Calculations on Mg_Sc in BaSc₂Pt₂ (I4/mmm, #139) (1 in 10) with PBEsol yield a substitution energy E_sub of 0.24 eV.
With LDA, we obtain for P_N (next to 2 Ge and 2 Si) in SnGe₂Si₃N₈ (Imm2, #44) (1 in 16) (remark: doubtful: it includes the strain energy of another functional's geometry) a substitution energy E_sub of 3.93 eV.
With PBEsol, we obtain for Zr substituting for Nb in TaNb2MoCo8 (P-4m2) (1 in 4) a substitution energy E_sub of -0.31 eV.
With PBEsol, we obtain for Si substituting for Al (site 1 of 3) in Ag5Al3 (R3m) (1 in 12) a substitution energy E_sub of 0.34 eV.
With HSE06, we obtain for Si_Ge in Ti₂GeN (R3̄m, #166) (1 in 7) a substitution energy E_sub of 0.07 eV.
Calculations on As substituting for Ge in SiGe (Pnnm) (1 in 16) with PBEsol yield a substitution energy E_sub of 0.56 eV.
Calculations on N_O (site 2 of 3) in kagome-staircase Ni₃V₂O₈ (1 in 16) with PBEsol yield a substitution energy E_sub of 3.57 eV.
Calculations on I_Cl (site 2 of 4) in Sc₅CCl₈ (C2/m, #12) (1 in 16) with r²SCAN+SOC (remark: doubtful: it includes the strain energy of another functional's geometry) yield a substitution energy E_sub of 1.62 eV.
With vdW-DF3-opt1, we obtain for Ag substituting for In in zinc-blende InAs (F-43m) (1 in 16) (remark: doubtful: it includes the strain energy of another functional's geometry) a substitution energy E_sub of 1.52 eV.
With OFR2, we obtain for Pt_Ru in Sc₄RuAg (P4/mmm, #123) (1 in 4) (remark: doubtful: it includes the strain energy of another functional's geometry) a substitution energy E_sub of -1.04 eV.
With r2SCAN, we obtain for Co_Mn (6-fold site) in Mn₅NiS₈ (I4̄m2, #119) (1 in 10) (remark: doubtful: it includes the strain energy of another functional's geometry) a substitution energy E_sub of 0.65 eV.
With PBEsol, we obtain for Sb_Si in Cr₃Si (Pm3̄n, #223) (1 in 8) a substitution energy E_sub of 2.59 eV.